| compound | method | remark | ΔE_f [eV per atom] |
|---|---|---|---|
| amorphous silicon yttrium aluminum oxynitride (Si0.56Y0.26Al0.18O1.317N0.309) | r2SCAN | a learned potential made the glass | -2.792 |
| a-Se0.43As0.3Si0.16Sb0.11 | r2SCAN+D3 | a learned potential made the glass | -0.145 |
| a-Te0.344As0.27Ge0.18Sb0.13Se0.076 | r2SCAN+D3 | a learned potential made the glass | 0.0376 |
| a-Se0.74As0.26 | r2SCAN+D3 | a learned potential made the glass | 0.0232 |
| amorphous Si76Y16Ti8 oxynitride with 17% N | r2SCAN | a learned potential made the glass | -2.687 |
| a-Te0.64As0.19Ge0.17 | r2SCAN+D3 | a learned potential made the glass | 0.0735 |
| amorphous As44Se56 | r2SCAN+D3 | a learned potential made the glass | -0.0279 |
| a-Mg0.5Si0.36Sr0.14Ox | r2SCAN | a learned potential made the glass | -2.992 |
| a-Al0.36La0.36Si0.28Ox | r2SCAN | a learned potential made the glass | -3.317 |
| amorphous magnesium silicon oxynitride (Mg0.5Si0.5O1.072N0.285) | r2SCAN | a learned potential made the glass | -2.501 |
| amorphous As24Sb23Ge11.5Te26.1S15.4 | r2SCAN+D3 | a learned potential made the glass | 0.00428 |
| amorphous As27Ge18Sb10S36.5Se8.6 | r2SCAN+D3 | a learned potential made the glass | -0.112 |
| a-Se0.563Ge0.31Te0.077Si0.05 | r2SCAN+D3 | a learned potential made the glass | -0.190 |
| amorphous aluminum silicon oxynitride (Al0.51Si0.49O0.873N0.582) | r2SCAN | a learned potential made the glass | -2.196 |
| amorphous Ge16S84 | r2SCAN+D3 | a learned potential made the glass | -0.0974 |
| amorphous Si46Sr31Al23 oxide | r2SCAN | a learned potential made the glass | -3.124 |
| a-Mg0.5Si0.3Al0.1Ta0.1Ox | r2SCAN | a learned potential made the glass | -2.947 |
| amorphous La50Al38Si12 oxide | r2SCAN | a learned potential made the glass | -3.41 |
| a-S0.63As0.18Si0.12Ge0.07 | r2SCAN+D3 | a learned potential made the glass | -0.325 |
| amorphous Si85Ti9Al6 oxide | r2SCAN | a learned potential made the glass | -2.928 |
| amorphous lanthanum silicon aluminum oxynitride (La0.45Si0.4Al0.15O0.904N0.531) | r2SCAN | a learned potential made the glass | -2.588 |
| a-Se0.405S0.345Si0.18As0.07 | r2SCAN+D3 | a learned potential made the glass | -0.278 |
| a-Si0.66Al0.34Ox | r2SCAN | a learned potential made the glass | -2.968 |
| a-S0.64Ge0.36 | r2SCAN+D3 | a learned potential made the glass | -0.273 |